Compound & System & Functional & Remark & Formation energy relative to bulk rutile (P42/mnm) phase and gas-phase NH$_3$ and H$_2$O at 0 K [meV per cation] & Energy of the parent bulk crystal relative to bulk rutile (P42/mnm) [meV per cation] \\
\hline
unsupported (001) thin film of brookite-phase TiO$_2$ with 6 cation layers & indexed on a 9.2 × 5.4 × 5.1 Å cell, with 1 × (3 O replaced by 2 N) on each face per 50 Å² cell & r2SCAN on r2SCAN+rVV10 geometries & not checked against measurements; these methods wrongly put other TiO2 phases below rutile & 639.0 & -28.7 \\